Within HISS, tin at the nickel position (SnNi) in Ni<sub>2</sub>SiO<sub>4</sub> in Fd-3m (1 in 8) is found to have a theoretical energy gap between occupied and unoccupied states of 2.171 eV, a total magnetization of the cell of 14 Bohr magnetons and a largest local magnetic moment (spin contribution) of 1.780 Bohr magnetons.
The (111) surface of Ti6Sn2O in Fm-3m (14.3 Å film) was studied in LDA, where its theoretical band gap E<sub>g</sub> equals 0.00 eV.
Within LDA, the (001) surface of ScSe2 in C2/m (5.2 Å film) (remark: doubtful: it includes the strain energy of another functional's geometry) is found to have a surface energy σ of 0.36 J/m².
TiO<sub>2</sub> in P6<sub>2</sub>22 was studied in MACE-MPA-0 (machine-learned potential), where its ΔH<sub>f</sub> equals -3.17 eV/atom. In experiments on TiO2 (tetragonal (γ)), the formation enthalpy is -3.26 eV/atom (298 K).